Simulation summary

Formula & Space group & System & Method & Remark & Result \\
\hline
gas-phase negative ion formation via e⁻ + SbClBr2 → SbBr2⁻ + Cl & - & - & r2SCAN-D4//ωB97X-D3(BJ) & not checked against measurements; a ground state's spin is unsure & minimum energy thermochemically required for the reaction at 0 K 1.32 eV \\
thermal ALD of Ru on Ru(0001) from Ru(CH3)Cp(CO)2, then CH3CH2OH & - & doses: 10 Pa for 2 s then 100 Pa for 10 s, with 5 s purges & a mean-field microkinetic model on r2SCAN+rVV10//rev-vdW-DF2 (worse than guessing on published processes) & this model missed its lab check; the model has no sink for the precursor's carbon, so any that stays limits growth; no growth of Ru, with solid C favoured; that may be false, as this functional puts deposition too far uphill & net growth per cycle (GPC) of Ru at 100 °C 0.00 atoms/nm²; net growth per cycle (GPC) of Ru at 200 °C 0.00 atoms/nm²; net growth per cycle (GPC) of Ru at 300 °C 0.00 atoms/nm²; net growth per cycle (GPC) of Ru at 400 °C 0.00 atoms/nm² \\
monoclinic (P21/c) ZrO2 with Y on 6.25% and Si on 3.12% of cation sites and compensating vacancies on 1.56% of O sites & - & unstressed, disorder represented by a single Zr29Y2SiO63 quasirandom cell & r2SCAN+rVV10 & - & tr(ε^S)/3 (static, relative) 19.2; smallest eigenvalue of the static ε_r tensor at zero strain change 16.6; intermediate principal value of the clamped static dielectric tensor 19.3; largest principal static dielectric constant at fixed strain 21.8 \\
bare Cu(111) surface & - & reaction [C4H10N]* + HfCl4 → Cl* + [C4H10N]HfCl3 at a full inhibitor layer of butylamine (bound by BuNH2 → C4H10N* + ½ H2; 6.1 per nm²), less one molecule per cell,, surface cell area 1.48 nm² & rev-vdW-DF2//r2SCAN+rVV10 & not checked against measurements & ΔE_rxn (separated reactants → adsorbed products) -0.88 eV; energy of the separated products relative to the separated reactants -0.22 eV \\
rutile TiO2 & No. 136 & Ar interstitial (Ar_i), each chemical potential set to the energy per atom of the pure element & r2SCAN with HSE06 band edges & a lower state may be missing; the guest may have taken a host atom's site; not checked against measurements & defect formation energy with E_F halfway between the VBM and CBM 6.85 eV; defect charge state q (E_F at midgap) 2 e \\
H interstitial in an amorphous In-Ga mixed oxide (In:Ga = 1:2 by moles of metal) & - & sample #7, 180 atoms & r2SCAN & a learned potential made the glass; the activation energy is too high, to judge by measurements & minimax barrier for long-range diffusion starting at the lowest-energy site, charge state +1 1.36 eV \\
dissociative electron ionisation of an isolated NbI4 molecule giving neutral NbI3, I⁺ and 2 outgoing electrons & - & - & ωB97M-V//ωB97X-D3(BJ) & not checked against measurements; includes a large, rough spin-orbit shift & minimum energy thermochemically required for the reaction at 0 K 12.91 eV \\
splitting of chemisorbed SiI3N(CH3)2 into adsorbed SiI2N(CH3)2 and an iodine adatom on Si-terminated TaSi2(10-12) & - & - & rev-vdW-DF2 & not checked against measurements; the surface itself rearranges & ΔE of reaction with adsorbates at infinite separation -1.81 eV \\
the gas-phase dissociative electron attachment e⁻ + GeMe2(SiH3) → GeMe2⁻ + SiH3 & - & - & CCSD(T)//ωB97X-D3(BJ) & not checked against measurements & minimum energy thermochemically required for the reaction at 0 K 1.37 eV \\
the reaction CH3CH* → CH2CH* + H* on Si-terminated Mo3Si(110) & - & - & r2SCAN+rVV10//rev-vdW-DF2 & not checked against measurements & ΔE of reaction with adsorbates at infinite separation 0.22 eV \\
β-Si3N4 & - & P substituting for N (P_N), charge +1, spin 1/2, on the N site with 3 Si at a mean 1.73 Å, about C3h symmetry, nucleus: Si with 4 N at 1.73 to 1.76 Å, 3.38 Å from the atom with the most spin, mean of 6 alike & PBEsol on HSE06 geometries & this charge is never the stable one; the isotropic part lacks core polarization & isotropic HFCC of ²⁹Si 2.77 MHz; ²⁹Si anisotropic hyperfine parameter b (with A∥ = a + 2b) -0.52 MHz \\
gaseous Mg(allyl) & - & name: (allyl)magnesium & ωB97M-V//ωB97X-D3(BJ) & - & Mg 3s AO contribution to the excess-electron MO (optimized anion) 88 %; C 2p AO contribution to the excess-electron MO (optimized anion) 5 %; excess-electron orbital weight outside the occupied free-atom shells (relaxed anion) 6 %; r_rms of the extra electron's orbital in the relaxed anion 2.3 Å \\
polar orthorhombic (Pca21) HfO2 & - & (011) film, -1% epitaxial strain & LDA & not checked against measurements & a lattice parameter 5.131 Å; b 4.979 Å; c-axis length 4.991 Å \\
charge-compensated Y-doped tetragonal Hf0.5Zr0.5O2 (P42/nmc) with Y on 6.25% of cation sites and vacancies on 1.56% of O sites & - & in-plane cell vectors of the polar phase's (001) plane scaled by +3% biaxial strain, own orientation of lowest energy, one special quasi-random Hf15Zr15Y2O63 cell & r2SCAN+rVV10 & not checked against measurements; the tetragonal cell is distorted, and is tetragonal only on average & minimum pseudocubic lattice parameter 5.068 Å; intermediate edge length of the pseudocubic cell 5.207 Å; longest pseudocubic lattice parameter 5.420 Å \\
gaseous GeH2I & - & name: iodogermyl radical & PBE0-D3(BJ)//ωB97X-D3(BJ) & not checked against measurements; probably a little low, as the bonds to iodine come out too short & EA (vertical) 1.62 eV; VDE (anion) 2.91 eV \\
amorphous SiO2 with 4.1 OH per nm² & - & reaction O-H* + Ru(tmm)(CO)3 → O-Ru(CO)3(tmm·H)* (Ru(tmm)(CO)3 = tricarbonyl(trimethylenemethane)ruthenium) at a full inhibitor layer of HCOOH (bound by HCOOH + OH* → CHO2* + H2O; 4.1 per nm²), less one molecule per cell,, 1.45 nm² cell, gas at 10 Pa & transition-state theory on rev-vdW-DF2//r2SCAN+rVV10 & not checked against measurements; one patch of a glass that a learned potential made; the product can fall back, so it assumes a further step that takes 1 s; the slab has a lower form; with estimated vibrations & log10 of the net rate per site in s⁻¹ at 150 °C, for this reaction in the absence of competing ones -16.2; log10 of the net rate per site in s⁻¹ at 250 °C, for this reaction in the absence of competing ones -15.9; log10 of the net rate per site in s⁻¹ at 350 °C, for this reaction in the absence of competing ones -15.6 \\
neutral Ne atom interacting with a neutral Mg atom in vacuum & - & lowest-energy spin-unrestricted solution found & scalar-relativistic r2SCAN & - & net number of unpaired electrons at 0.4 Å 2; net number of unpaired electrons at 0.45 Å 2; net number of unpaired electrons at 0.5 Å 2; net number of unpaired electrons at 0.6 Å 2; net number of unpaired electrons at 0.7 Å 2; net number of unpaired electrons at 0.8 Å 0.00 \\
hydroxylated rutile SnO2(110), with 4.7 terminal OH and 4.7 bridging OH per nm², after replacing 2.3 OH per nm² by Cl & - & reaction OH(surface) + 1/2 Cl2(g) → Cl(surface) + 1/2 O2(g) + 1/2 H2(g), 1.29 nm² supercell & HSE06//r2SCAN+rVV10 & not checked against measurements; sensitive to the slab's thickness & average reaction energy from zero to this coverage 1.29 eV \\
polar Pca2₁ phase of HfO2 with 12.5 cat.% La and 6.25 cat.% W & - & mechanically free, single Hf26La4W2O64 SQS, monodomain, long axis as 1, polarization as 3, sign of P taken from the fluorite reference & r2SCAN+rVV10 & not checked against measurements & C44 79 GPa; C55 67 GPa; C66 99 GPa \\
c-BAs & - & H interstitial (H_i), in the lowest-energy configuration along its migration path & r2SCAN & not checked against measurements & lowest principal value of the elastic dipole tensor for q = -1, E_F = E_VBM (positive = expansive) 3.5 eV; intermediate principal value of the elastic dipole tensor (positive = expansive) for charge state -1, Fermi level at the VBM 3.5 eV; P_1 in the -1 charge state for E_F = E_v (elastic dipole principal values ordered P_1 ≥ P_2 ≥ P_3, positive for dilatation of the crystal) 10.4 eV \\
gaseous RhCl2(OH) & - & name: dichloro(hydroxo)rhodium & PBE0-D3(BJ)//ωB97X-D3(BJ) & a ground state's spin is unsure & triplet energy relative to the singlet (without ZPE) 0.01 eV \\
loss of one Y atom from Y(NH2) to give NH2 in the gas phase & - & - & B2GP-PLYP-D3(BJ)//ωB97X-D3(BJ) & not checked against measurements; an atom's spin-orbit lowering may be too small & D_0 4.32 eV \\
hydroxylated α-Al2O3(0001), with 15.3 bridging OH per nm² & - & C atom (in C10H24MoN3; bonded to 3 H and N; one of 2 alike) of the adsorbed product of the step O-H* + Mo(NtBu)2(NMe2)2 → O-Mo(NtBu)2(NMe2)* + HNMe2, coverage 0.73 per nm² & r2SCAN ΔSCF on r2SCAN+rVV10 geometries & not checked against measurements; the product may have lower forms & core-level C 1s binding-energy shift (relative to C bonded to 3 H and N in gaseous Mo(NtBu)2(NMe2)2) -0.47 eV; initial-state part of the C 1s shift (relative to C bonded to 3 H and N in gaseous Mo(NtBu)2(NMe2)2) 0.27 eV; final-state (screening) part of the C 1s shift (relative to C bonded to 3 H and N in gaseous Mo(NtBu)2(NMe2)2) -0.74 eV \\
Ruddlesden-Popper phase Ca4Sn3O10 & - & zero applied stress & PBEsol & not checked against measurements; the Ruddlesden-Popper cell can't hold tilts that may lower it & energy relative to 3 perovskite CaSnO3 + 1 rock-salt CaO 120.1 meV per formula unit \\
gaseous Co(C2H4)2⁻ & - & triplet, anion of: bis(ethylene)cobalt & r2SCAN-D4//ωB97X-D3(BJ) & the singlet is spin-contaminated, so the true gap is probably about twice this & ΔE(triplet → singlet) excluding zero-point energy 0.20 eV \\
dissociation of adsorbed MoCl5 into adsorbed MoCl4 and Cl on C2H5-precovered Mo(110) (3.6 C2H5 per nm²) & - & supercell area of 1.12 nm² & harmonic transition-state theory on RPBE//rev-vdW-DF2 & the layer rearranges into a higher form than its reference, and a lower one may exist; it may split as it lands; only an estimate, as no saddle converged; may be too fast, as any rise to the separated fragments isn't counted; further bonds break past the saddle & log10 k_fwd (s⁻¹) at 200 °C 9.2; log10 k_fwd (s⁻¹) at 300 °C 9.8; log10 k_fwd (s⁻¹) at 400 °C 10.1 \\
gas-phase negative ion formation via e⁻ + H2NCH2CH2NH2 → NH2CH2CH2NH⁻ + H & - & parent molecule: ethylenediamine & ωB97M-V//ωB97X-D3(BJ) & not checked against measurements & minimum energy thermochemically required for the reaction at 0 K 3.39 eV \\
CuInP2S6-type monolayer of CuInP2Se6 in its polar form & - & the polar form is taken with its dipole pointing up, in an applied vertical field D/ε0, positive upward, atoms held fixed & LDA & not checked against measurements & out-of-plane electronic polarizability per unit area divided by ε_0 (slope of potential step vs. field) 5.56 Å \\
gas-phase negative ion formation via e⁻ + CoOI → CoO⁻ + I & - & - & CCSD(T)//ωB97X-D3(BJ) & not checked against measurements; a ground state's spin is unsure & minimum energy thermochemically required for the reaction at 0 K 1.20 eV \\
HCl adspecies on the Al termination of RuAl(100) & - & - & detailed balance with unit sticking on optB88-vdW//rev-vdW-DF2 & the same calculation in rev-vdW-DF2 missed its lab check on binding energies & log10 of the rate constant for desorption in s⁻¹ at 200 °C 11.1; log10 of the rate constant for desorption in s⁻¹ at 300 °C 11.5; log10 of the rate constant for desorption in s⁻¹ at 400 °C 11.9 \\
zinc-blende InP & No. 216 & Sn substituting for In (Sn_In), BTE-RTA, T = 300 K, q = +1, n_def = 1e20 cm⁻³, carrier-phonon scattering not included & HSE06 (partly with r2SCAN force constants) + T-matrix and Boltzmann transport & the same calculation in r2SCAN missed its lab check on dopants that give free carriers; the defect's scattering is probably a little low & ν at 50% cumulative κ_L 1.5 THz; MFP below which phonons contribute 50% of the lattice thermal conductivity 730 nm \\
WSi2 & No. 139 & (112) slab, outer planes as cut: Si/W/Si/Si at depths of 0.0/0.7/1.3/2.0 Å, axes: 3.2 × 3.2 × 7.9 Å & r2SCAN+rVV10//rev-vdW-DF2 & not checked against measurements & specific surface energy 2.84 J/m² \\